Simulation summary

With r²SCAN+rVV10, we obtain for the (0001) face of Cs6HgO2 [P-31m] a work function of 2.16 eV.

With r2SCAN meta-GGA, we obtain for HfRu6P4 [P-6m2] a density of 10.09 g/cm³, an energy above competing phases of 8 meV/atom, a cohesive energy of 6.00 eV/atom and a states at Fermi level of 0.37 per eV per atom.